Simulation summary

When NiRh2Zn3 in P-3m1, no. 164 is calculated with DFT (r2SCAN), the smallest principal value of the phonon-limited resistivity tensor at 300 K is 4.83 micro-ohm cm.